According to DD-r2SCAN, Au on Zn's site in zinc-blende ZnSe [F-43m] (net spin 2 μB at charge +1 and 1 μB at charge 0) (remark: such values missed their lab check) has a vertical emission energy for radiative electron capture at charge state +1 of 2.35 eV and an E_abs for hole photoemission to the valence band from q = +1 (vertical) of 0.46 eV.
According to RPBE//r2SCAN+rVV10, the reaction O-H* + O-NbCl4* → (O)2NbCl3* + HCl (later ligand exchange; following O-H* + NbCl5 → O-NbCl4* + HCl; the grafted Nb is bonded to one O and one OH of the surface) on a-SiO₂ surface, OH coverage 4.1 nm⁻² (1.45 nm² cell) (remark: r2SCAN+rVV10 missed its lab check on barriers; a higher saddle may lie on the way; one patch of a glass that a learned potential made) has a barrier height of 0.50 eV, a reverse barrier height with respect to the products in their adsorbed state of 0.26 eV and an overall reaction barrier, maximum energy rise from any state to a subsequent state, including product desorption of 0.50 eV.
According to r2SCAN+rVV10, the band of the Hf-F stretch of F bonded to Hf and Mo (mixed with the Mo-F stretch of F bonded to Hf and Mo; the 2nd highest in wavenumber of 3 such; one mode per cell) at the reacting site after the step MoF6 → MoF5* + F* on (1̄11)-oriented monoclinic HfO₂ with a bare surface (1.3 nm² cell) (remark: other bonds also changed, which the equation doesn't show; the product may have lower forms) has a mean internuclear distance r of the bonds taking part in the stretch of 2.105 Å, a Cartesian interatomic force constant along the bond of 6.2 eV/Å² and a band composition (share of the assigned motion) of 24 %.
At the harmonic transition-state theory on RPBE//rev-vdW-DF2 level, the reaction Al(C2H5)3* → Al(C2H5)2* + C2H5* on Al-terminated γ-TiAl(110) precovered with 8.8 CH3 per nm² (1.37 nm² cell) (remark: the surface itself rearranges; the layer has a lower arrangement that the search missed; the search may have missed a lower arrangement of the layer; may include a further rebuilding of the surface; the layer is metastable; may be too fast, as any rise to the separated fragments isn't counted; the reactant is unbound in this method, so this means little) shows a log10 of the forward rate constant in s⁻¹ at 200 °C of -18.6, a log10 of the forward rate constant in s⁻¹ at 300 °C of -13.6 and a log10 of the forward rate constant in s⁻¹ at 400 °C of -10.0.
At the r²SCAN level, an extra La atom in amorphous Zn2SiO4 (charge +3, mean over cells' lowest sites) (remark: this method missed its lab check; a learned potential made the glass) shows a nearest-neighbor distance of La of 2.36 Å.
At the harmonic transition-state theory on optB88-vdW//rev-vdW-DF2 level, RuCl₄* → RuCl₃* + Cl* on Ru(0001) already carrying 7.9 × 10¹⁴ CO/cm² (1.02 nm² cell) (remark: the same calculation in rev-vdW-DF2 missed its lab check on clean surfaces' barriers; may be too fast, as any rise to the separated fragments isn't counted) shows a log10 of the forward rate constant in s⁻¹ at 200 °C of 10.4, a log10 of the forward rate constant in s⁻¹ at 300 °C of 10.9, a log10 of the forward rate constant in s⁻¹ at 400 °C of 11.2 and a base-10 logarithm of the reaction probability per incident gas molecule at 300 °C, if not blocked by the layer of 0.0.
At the LC-ωPBE-D3(BJ)/SMD//B3LYP-D4 with no outer waters level, the complexation reaction [ReO₃(OH)(H₂O)] + C₃H₄O₄ → [ReO₃(C₃H₃O₄)(H₂O)₂] in water (ligand, in any protonation state: malonate) (remark: not checked against measurements, and ωB97M-V/SMD's mean absolute error on binding constants is 9.3 log units) shows a log10(Keq) at T = 25 °C of -3.8.
At the LAK on r2SCAN geometries level, an In atom (neighbours O at 2.00, 2.06, 2.08 and 2.09 Å; nearest metal Zn at 3.03 Å; 2.82 Å from the defect) at an O vacancy with one H 3.5 Å away (charge 0; as H on metal; the missing O was bonded to 3 In; the metals nearest to the vacant site are In at 2.0 Å, In at 2.3 Å, In at 2.5 Å, In at 2.8 Å and Zn at 3.4 Å) in amorphous indium gallium zinc oxide with an atomic ratio of In:Ga:Zn = 5:1:6 (remark: a learned potential made the glass; it may ionize in a larger cell; this form is never the stable one in HSE06) shows a s-channel spin population in the atom's projector augmented-wave sphere of 0.001 electrons, a p-projected spin density integrated over the atomic PAW sphere of 0.000 electrons and a l = 2 spin population in the atom's PAW augmentation sphere of 0.002 electrons.
According to rev-vdW-DF2, an ordered monolayer of the phosphonic acid C10H6F17O3P (R-PO(OH)2 → RPO3H* + H*, R = 1H,1H,2H,2H-perfluorodecyl, H* on a surface anion) on clean hexagonal La₂O₃(0001) slab (remark: this kind of calculation missed its lab check; at one density or more, protons moved, so the layer isn't quite the equation's product; at one density or more, includes a rearrangement of the surface) has a coverage Γ of lowest E per molecule (tested at 2.49, 2.99 and 3.74) of 2.99 molecules/nm².
At the LAK on r2SCAN geometries level, an In atom (bonded to 5 O; 3.21 Å from the defect) at an O vacancy holding one H (charge +1; as H on metal; the missing O was bonded to 3 In; nearest metals In at 2.0 Å, In at 2.5 Å, In at 3.2 Å, In at 3.3 Å and Ga at 3.5 Å) in amorphous indium gallium zinc oxide with an atomic ratio of In:Ga:Zn = 3:2:1 (remark: such values missed their lab check, which had only other elements; a learned potential made the glass) shows a ¹¹⁵In quadrupolar coupling constant C_Q of 424 MHz.
According to HSE06, the point defect Cu_Si in 3C-SiC [F4̄3m] (3C polytype, charge -1, spin 1, about C3v symmetry, nucleus: C with 3 Si at 1.84 to 1.86 Å and 1 Cu at 2.02 Å, 2.02 Å from the atom with the most spin, mean of 3 alike) has a smallest-magnitude principal value of the ¹³C hyperfine tensor of 17.4 MHz, a principal ¹³C hyperfine coupling constant of intermediate magnitude of 20.0 MHz, a largest-magnitude principal component of the carbon-13 HFC tensor of 62.4 MHz and a core-polarization contribution to the ¹³C isotropic hyperfine coupling constant of -17.5 MHz.
According to r²SCAN, cleavage on the (10-11) plane of MoP [P-6m2] (WC-type structure, cut between atomic planes 1.75 Å apart, with Mo outermost on one side and P on the other) (remark: r2SCAN probably overstates the clean faces' magnetism) has an unrelaxed separation energy at an opening displacement of 0.15 Å of 0.181 J m-2, an unrelaxed separation energy at an opening displacement of 0.3 Å of 0.603 J m-2, an unrelaxed separation energy at an opening displacement of 0.45 Å of 1.132 J m-2, an unrelaxed separation energy at an opening displacement of 0.5 Å of 1.316 J m-2, an unrelaxed separation energy at an opening displacement of 0.6 Å of 1.682 J m-2 and an unrelaxed separation energy at an opening displacement of 0.8 Å of 2.363 J m-2.
At the RPBE level, a regular Si-O bond near the interface of SiO2 on the polar faces of Al0.25Ga0.75N (1.4 Å into the amorphous SiO2 from interface 2, the N face, (000-1), of Al0.25Ga0.75N against SiO2, total charge 0, reaction: Si-O + H2 → Si-H + H-O) (remark: one path at one site in one model; the bonds that change differ from those named; the products have a lower arrangement; not checked against measurements) shows a relative energy of the final state (zero: separated neutral site and H₂ gas molecule) of 1.94 eV.
According to r²SCAN, Ti diffusion via vacancies in cubic RuSi [Pm3̄m] (on Ru's site, paired with a vacancy of Ru) has a net Bader charge of the Ti atom in the transition state of 1.12 e, a m_Ti at the TS of 0.19 μ_B, a transition-state relaxation volume of 6.0 Å^3, a shortest Ti-Si interatomic distance at the saddle point of 2.49 Å and a shortest Ti-Ru interatomic distance at the saddle point of 2.97 Å.
At the r2SCAN ΔSCF on HSE06 geometries level, an added N atom (bonded to 1 O at 1.52 Å, 1 Zn at 2.01 Å and 2 Hf at 2.12 to 2.14 Å; 0.2 Å into the amorphous HfO2 from the interface) at an O vacancy with added NH (charge +2; 0.4 Å into the amorphous In3GaZn2O8 from the interface) in a stack of amorphous HfO₂/amorphous In₃GaZn₂O₈ heterostructure (remark: atoms' shifts narrowly missed their lab check; one small model of the interface; includes a wider rearrangement of the stack; the passivant doesn't stay bonded at the defect; a lower structure may be missing) shows a core-level N 1s binding energy (on a scale that puts the mean O 1s line of the amorphous HfO2 at 531 eV, calibrated to one measured line of each element) of 399.14 eV.
According to optB88-vdW on rev-vdW-DF2 geometries, an ordered monolayer of the carboxylic acid C7HF5O2 (R-COOH → RCOO* + ½ H2, R = pentafluorophenyl) on clean Au(111) (remark: not checked against measurements; without the herringbone reconstruction; a small difference, which magnifies errors) has a reaction energy ΔEr per molecule inserted into the monolayer (from 2.75 to 3.43 molecules/nm², negative if downhill) of -0.9 eV and a reaction energy ΔEr per molecule inserted into the monolayer (from 3.43 to 3.92 molecules/nm², negative if downhill) of -1.2 eV.